Computed values

Within r2SCAN meta-GGA, AlS6Ta3 in P6_3/mcm is found to have a G-modulus of 73.2 GPa, an elastic modulus of 179 GPa, a Poisson's ratio of 0.22, a density ρ of 7.28 g/cm³, a modulus of hydrostatic compression of 106 GPa and a universal anisotropic index of 0.19.

AuCuSe4Sn2 in Fmm2 was studied in r²SCAN+rVV10, where its G-modulus equals 11.6 GPa, its elastic modulus equals 31.4 GPa, its Poisson's ratio equals 0.35, its density ρ equals 6.90 g/cm³, its modulus of hydrostatic compression equals 24.6 GPa and its universal anisotropic index equals 3.6.

Within r2SCAN meta-GGA, Ti2TlC in P63/mmc is found to have a G-modulus of 96.4 GPa, an elastic modulus of 234 GPa, a Poisson's ratio of 0.21, a density ρ of 8.49 g/cm³, a modulus of hydrostatic compression of 134 GPa and a universal anisotropic index of 0.18. In the lab, Ti2TlC (P63/mmc) shows a density of 8.63 g/cm³ (theoretical density from lattice parameters).

Mn3Ru4V in Pmmm was studied in r2SCAN meta-GGA, where its G-modulus equals 113 GPa, its elastic modulus equals 289 GPa, its Poisson's ratio equals 0.28, its density ρ equals 9.57 g/cm³, its modulus of hydrostatic compression equals 216 GPa and its universal anisotropic index equals 0.40.